## tetragonal tungsten(VI) oxide in P4/ncc, #130, -0.75% [001] uniaxial strain
TPSSh results
computed smallest direct gap: 1.769 eV
median energy of the optical transitions: 5.319 eV
observed: unstrained WO3 (P21/c): smallest direct gap 3.5 eV (direct optical gap, photoelectrochemical)

## PbO₂ (lead dioxide) in I4₁/amd, #141, (100) biaxial strain, ε = +3%
LAK results
density of states within about 0.2 eV of the Fermi level: 0.629 states/eV per atom

## Ga₂MnS₂Se₂ in P1, #1
LC-ωPBE results
shear modulus (Hill average): 24.78 GPa
Young's modulus (Hill average): 62.90 GPa
largest spin moment on one atom: 4.473 μB
Poisson's ratio (Hill average): 0.269
longitudinal speed of sound in a polycrystal: 4.278 km/s
transverse speed of sound in a polycrystal: 2.404 km/s

## Li₃SbS₄ (lithium thioantimonate) in I4/mmm, #139, at 1.5 GPa
r2SCAN results
change in volume: -2.924 %

## SrV₂O₆ (strontium metavanadate) in P3̄1m, #162
MACE-MPA-0 (machine-learned potential) results
elastic constant C44: 28.78 GPa
Poisson's ratio (Hill average): 0.314
longitudinal speed of sound in a polycrystal: 6.106 km/s
transverse speed of sound in a polycrystal: 3.182 km/s
elastic Debye temperature: 446.1 K

## Cs₂PSbZn₂ in P6̄m2, #187, P6̄m2 ordering, 50% unlike pairs
r2SCAN results
formation energy: -0.49 eV per atom

## NiO₈Pt₃ in P3̄m1, #164
LDA+U results
hole mass (harmonic mean over directions): 2.233 m_e

## Fe6SnSi in P4/mmm, spins ferromagnetic
PBEsol results
magnetic moment: 1.38 μB per atom

## rock-salt scandium nitride, under biaxial strain of +1.5% in the (110) plane, other dimensions fixed
HSE06 results
computed band gap: 0.90 eV
observed: unstrained ScN (Fm-3m): band gap 0.9 eV

## HgLa₂Rh₃ in R3̄m, #166
r2SCAN results
bulk modulus: 121 GPa

## CsCl-type AlPd
r2SCAN results
volume: 14.2 Å³ per atom

## IrMnPdTi in P4₂/mmc, #131
r2SCAN results
volume: 14.7 Å³ per atom

## Rh3Ni5 in I-4m2
PBEsol results
transverse speed of sound in a polycrystal: 3.206 km/s
elastic Debye temperature: 470.0 K

## fcc Kr in Fm-3m
HSE12 results
computed band gap: 9.13 eV
observed: band gap 11.7 eV (solid, from Wannier series limit, n=2 and 3 lines, optical exciton series)

## Ba₂CuH₆ in I4/mmm, #139
HSE06 results
remark: doubtful: it includes the strain energy of another functional's geometry
formation energy: -0.33 eV per atom

## double perovskite Sr2AlTaO6 in Fm-3m, -2% uniaxial strain along [110]
HSE06+BSE results
binding energy of the lowest direct exciton: 0.621 eV
reflectance at 589 nm: 13.85 %
refractive index at 589 nm: 2.186